Simulation summary

tetragonal WFe4Pt5 (P4/mmm) was studied in r²SCAN, where its zz component of the W electric-field-gradient tensor in its principal axis system equals 4.24 ×10²¹ V/m².
orthorhombic Ba5In2 (Ibam) was studied in r²SCAN, where its zz component of the In electric-field-gradient tensor in its principal axis system equals 2.32 ×10²¹ V/m², its electric field gradient asymmetry η at the indium nucleus equals 0.46, its abs(C_Q) for In equals 43.2 MHz and its highest In NQR frequency equals 7.08 MHz.
Within r2SCAN + spin-orbit coupling, p-type carriers in orthorhombic Sr3Al2Sn2 (Immm) (remark: The undoped crystal's own electrons and holes change the coefficient by 10 μV/K or more up to 10²¹ per cm³ at 300 K, up to 10²¹ at 600 K and up to 10²¹ at 900 K, and the second set's often at heavier doping and lower temperature too. Those values, of which some even have their sign reversed, hang on the overlap, and on giving electrons and holes the same relaxation time. r2SCAN can close a real gap. HSE06 gives these bands no gap) is found to have a thermopower S with 1e+20 carriers/cm³ at 300 K of -3 μV K⁻¹.
Within r²SCAN, Na2LaCeSn2 (P-6m2) is found to have a bare plasma frequency ω_pl of 1.53 eV, a root mean square (RMS) electron velocity on the Fermi surface of 4.90 ×10⁵ m/s, an electrical resistivity times electron MFP of 106 ×10⁻¹⁶ Ω m², a plasma frequency along the direction where it is lowest of 1.04 eV, a maximum plasma frequency of 2.20 eV and an electrical resistivity times electron mean free path (ρ·λ) for transport along the best axis of 56.8 ×10⁻¹⁶ Ω m².
Within r²SCAN, 197Au Mössbauer spectroscopy of monoclinic Pt2AuZn6 (C2/m) is found to have a nuclear quadrupole splitting of Au of 1.57 mm/s, a zz component of the Au electric-field-gradient tensor in its principal axis system of 14.6 ×10²¹ V/m² and an electric field gradient asymmetry η at the gold nucleus of 0.30.
Within r²SCAN, tetragonal Fe5Ir (P4/mmm) is found to have a position of the lowest plasmon resonance of 14.74 eV and a bandwidth of hyperbolic dispersion of 0.00 eV.
Within r²SCAN, tetragonal Y2IrPtC (P4/mmm) is found to have a zz component of the Ir electric-field-gradient tensor in its principal axis system of -78.2 ×10²¹ V/m², an electric field gradient asymmetry η at the iridium nucleus of 0.00, an abs(C_Q) for Ir of 1542 MHz and a highest Ir NQR frequency of 771 MHz.
Within r²SCAN, YSbO4 (P-1) is found to have a Fröhlich electron-phonon coupling parameter for holes of 8.61.
AgZn on top of InGaP2 (001) was studied in r²SCAN, where its interface energy equals 0.61 J/m².
Within r²SCAN, hexagonal YPt2B (P6222) is found to have a zz component of the Pt electric-field-gradient tensor in its principal axis system of 17.9 ×10²¹ V/m² and an electric field gradient asymmetry η at the platinum nucleus of 0.39.
Within r2SCAN with HSE06 band edges, S_N in phenacite-type trigermanium tetranitride (site 6h at 0.33 0.3 0.25) (remark: further charges may be stable) is found to have a trap depth E_c − E_t (+1/0) of 0.17 eV.
Within r2SCAN + spin-orbit coupling, Ni2Pd6Au (C2/m) is found to have an orbital magnetic moment of nickel with spins along the b axis of 0.072 Bohr magnetons, an orbital moment μ_L of Ni for spins parallel to [0.01 0 1] of 0.071 Bohr magnetons and an orbital moment μ_L of Au for spins parallel to [0.01 0 1] of 0.017 Bohr magnetons.